Calculated properties

SeO2 (space group Pmc21), at 1 GPa by HSE06+D3 => longest distance from O to its first shell of neighbours 1.789 Å, change in volume -4.452 %
orthoenstatite-type GeMgO3, (001) plane strained biaxially by -2.25% by HSE06 hybrid DFT => longest distance from O to its first shell of neighbours 1.797 Å, strain normal to the (001) plane 1.998 %